r2SCAN+rVV10 predicts that RbMnAuTe2 (Cmme, #67) has an effective mass of electrons of 0.69 m0.

r2SCAN meta-GGA gives Li2O2 (P42/mnm) an effective mass of electrons of 1.30 m0.